Simulation summary

1. B2S4Sn (P21/c): HSE computed band gap E_g 2.44 eV